## wurtzite-type Al0.67Sc0.33N(0001) capacitor with Ti-terminated TiN(111) electrodes at zero bias, 8 cation planes thick, ordered alloy with zigzag chains of the rarer cation, rock-salt TiN strained to fit the film, single domain, with Ga in place of all the outermost cations at its top interface, polarized away from the top interface, at the interface that the polarization points away from
r2SCAN+rVV10 results
remark: not checked against measurements; the electrode is strained by up to 5.6%; an interface reacted
areal density of contacts from the film's N to the electrode's Ti: 32.6 per nm²
shortest length of contacts from the film's N to the electrode's Ti: 2.15 Å
mean length of contacts from the film's N to the electrode's Ti: 2.21 Å
areal density of contacts from the film's Ga to the electrode's Ti: 25.3 per nm²
shortest length of contacts from the film's Ga to the electrode's Ti: 2.54 Å
mean length of contacts from the film's Ga to the electrode's Ti: 2.78 Å